Calculated properties

DFT-r2SCAN predicts that α-AlAsO4 has a me* of 0.50 m₀.

DFT-PBEsol gives Cd2ZnS3 (#119) (uniaxially strained by +3% along [100]) a me* of 0.13 m₀.

WC predicts that a 2D form of MoSe2 has a me* of 0.50 m₀.

DFT-r2SCAN gives CaF2 (Fm-3m) (+1% biaxial strain in the (111) plane, other dimensions held) a me* of 0.56 m₀.